First-principles data

gaseous WBr2, name: tungsten dibromide by G0W0@ωB97X-D3(BJ)//ωB97X-D3(BJ) (remark: not checked against measurements) -> EB of occupied level 1 (numbered from the HOMO, degenerate levels grouped) 8.0 eV, EB of occupied level 2 (numbered from the HOMO, degenerate levels grouped) 9.2 eV, EB of occupied level 3 (numbered from the HOMO, degenerate levels grouped) 9.3 eV, EB of occupied level 4 (numbered from the HOMO, degenerate levels grouped) 11.1 eV, EB of occupied level 5 (numbered from the HOMO, degenerate levels grouped) 11.2 eV, EB of occupied level 6 (numbered from the HOMO, degenerate levels grouped) 11.4 eV
gaseous CoCl2(PH3), name: dichloro(phosphine)cobalt by G0W0@ωB97X-D3(BJ)//ωB97X-D3(BJ) (remark: not checked against measurements) -> EB of occupied level 1 (numbered from the HOMO, degenerate levels grouped) 10.0 eV, EB of occupied level 2 (numbered from the HOMO, degenerate levels grouped) 10.0 eV, EB of occupied level 3 (numbered from the HOMO, degenerate levels grouped) 10.6 eV, EB of occupied level 4 (numbered from the HOMO, degenerate levels grouped) 10.6 eV, EB of occupied level 5 (numbered from the HOMO, degenerate levels grouped) 10.7 eV, EB of occupied level 6 (numbered from the HOMO, degenerate levels grouped) 11.1 eV
gaseous IrHCl2, name: dichlorohydridoiridium by G0W0@ωB97X-D3(BJ)//ωB97X-D3(BJ) (remark: not checked against measurements) -> EB of occupied level 1 (numbered from the HOMO, degenerate levels grouped) 9.5 eV, EB of occupied level 2 (numbered from the HOMO, degenerate levels grouped) 10.1 eV, EB of occupied level 3 (numbered from the HOMO, degenerate levels grouped) 10.2 eV, EB of occupied level 4 (numbered from the HOMO, degenerate levels grouped) 10.3 eV, EB of occupied level 5 (numbered from the HOMO, degenerate levels grouped) 10.4 eV, EB of occupied level 6 (numbered from the HOMO, degenerate levels grouped) 11.1 eV
gaseous SnMe3(SiH3), name: trimethyl(silyl)tin by G0W0@ωB97X-D3(BJ)//ωB97X-D3(BJ) -> EB of occupied level 1 (numbered from the HOMO, degenerate levels grouped) 9.5 eV
gaseous GeCl3(OSiH3), name: trichloro(siloxy)germane by G0W0@ωB97X-D3(BJ)//ωB97X-D3(BJ) -> EB of occupied level 1 (numbered from the HOMO, degenerate levels grouped) 12.0 eV, EB of occupied level 2 (numbered from the HOMO, degenerate levels grouped) 12.3 eV, EB of occupied level 3 (numbered from the HOMO, degenerate levels grouped) 12.3 eV, EB of occupied level 4 (numbered from the HOMO, degenerate levels grouped) 12.9 eV, EB of occupied level 5 (numbered from the HOMO, degenerate levels grouped) 13.9 eV, EB of occupied level 6 (numbered from the HOMO, degenerate levels grouped) 15.2 eV
gaseous GeMe(CF3), name: methyl(trifluoromethyl)germanium by G0W0@ωB97X-D3(BJ)//ωB97X-D3(BJ) -> EB of occupied level 1 (numbered from the HOMO, degenerate levels grouped) 9.5 eV, EB of occupied level 2 (numbered from the HOMO, degenerate levels grouped) 11.3 eV, EB of occupied level 3 (numbered from the HOMO, degenerate levels grouped) 14.6 eV, EB of occupied level 4 (numbered from the HOMO, degenerate levels grouped) 14.7 eV, EB of occupied level 5 (numbered from the HOMO, degenerate levels grouped) 14.7 eV, EB of occupied level 6 (numbered from the HOMO, degenerate levels grouped) 15.4 eV
gaseous RuH(PF3)2, name: hydridobis(trifluorophosphine)ruthenium by G0W0@ωB97X-D3(BJ)//ωB97X-D3(BJ) (remark: not checked against measurements) -> EB of occupied level 1 (numbered from the HOMO, degenerate levels grouped) 7.6 eV, EB of occupied level 2 (numbered from the HOMO, degenerate levels grouped) 9.2 eV, EB of occupied level 3 (numbered from the HOMO, degenerate levels grouped) 9.5 eV, EB of occupied level 4 (numbered from the HOMO, degenerate levels grouped) 9.8 eV, EB of occupied level 5 (numbered from the HOMO, degenerate levels grouped) 10.1 eV, EB of occupied level 6 (numbered from the HOMO, degenerate levels grouped) 12.3 eV
gaseous Rh(cod), name: (1,5-cyclooctadiene)rhodium by G0W0@ωB97X-D3(BJ)//ωB97X-D3(BJ) (remark: not checked against measurements) -> EB of occupied level 1 (numbered from the HOMO, degenerate levels grouped) 6.0 eV, EB of occupied level 2 (numbered from the HOMO, degenerate levels grouped) 6.8 eV, EB of occupied level 3 (numbered from the HOMO, degenerate levels grouped) 7.3 eV, EB of occupied level 4 (numbered from the HOMO, degenerate levels grouped) 7.4 eV, EB of occupied level 5 (numbered from the HOMO, degenerate levels grouped) 7.7 eV, EB of occupied level 6 (numbered from the HOMO, degenerate levels grouped) 7.8 eV